* Cs2TlRuCl6 (space group Fm-3m): r2SCAN+rVV10 net spin moment 0.10 Bohr magnetons per atom
* TlPu(SO4)2 (space group C2/m): DFT-r2SCAN net spin moment 0.42 Bohr magnetons per atom
* Hf2FePdCu2Al2 (space group P-4m2): DFT-r2SCAN net spin moment 0.00 Bohr magnetons per atom
* C9H13Cl2CuN3 (space group P-1): r2SCAN+rVV10 net spin moment 0.00 Bohr magnetons per atom